First-principles data

1. 4-atom Fe cluster on TiN(111) terminated by a complete F layer at the positions of the next N layer, most favorable lying-down configuration: r2SCAN+rVV10 (remark: an idealized termination) shortest Fe-Fe distance in the cluster 2.30 Å, nearest-neighbor distance to a surface F atom 2.23 Å, cluster net charge from Bader analysis 0.80 e, ms of the cluster (Hirshfeld, net) 14.4 μ_B, cluster–substrate binding energy excluding the relaxation of the detached cluster (positive = bound) 0.96 eV
2. 5-atom iron cluster adsorbed on the α-cristobalite SiO₂(101) surface bearing 2.4 trimethylsiloxy and 2.4 OH groups per nm², most favorable stacked or standing-up configuration: r2SCAN+rVV10 (remark: may include a change of the surface itself; an atom lies within the surface) shortest Fe-Fe distance in the cluster 2.31 Å, nearest-neighbor distance to a surface H atom 2.01 Å, cluster net charge from Bader analysis 0.25 e, ms of the cluster (Hirshfeld, net) 15.7 μ_B, cluster–substrate binding energy excluding the relaxation of the detached cluster (positive = bound) 1.64 eV